Calculated properties

r²SCAN + T-matrix and Boltzmann transport gives Si substituting for Al in α-aluminum(III) oxide (space group R-3c, #167) (charge -1, no free-carrier scattering, 1e20 defects/cm³, averaged over directions) (remark: this method missed its lab check on dopants that give free carriers; the defect's scattering is probably a little low) a lattice thermal conductivity κ_L at room temperature including only the force-constant perturbation of the defect of 28.5 W/m-K.